| crystal | symmetry | system | functional | remark | result |
|---|---|---|---|---|---|
| orthorhombic MgZr3N | Pmmm | O_i⁰, 30-atom cell, chemical potentials of the pure elements | MACE-MPA-0 (machine-learned potential) | - | formation energy -5.32 eV |
| tetragonal CoAl4 | I4/mmm | Ga_Al (12-fold site), substitution level 1/36 | DFT (LDA) | doubtful: it includes the strain energy of another functional's geometry | substitution energy 0.06 eV |
| tetragonal FePd2Au(110) slab | P4/mmm | slab thickness = 3.9 Å | HSE12s | - | work function 4.89 eV |
| cubic Sr4TaTi3O12 | Im-3m | Ti_Sr⁰, 40-atom cell, chemical potentials of the pure elements | GAM | doubtful: it includes the strain energy of another functional's geometry | formation energy 5.60 eV |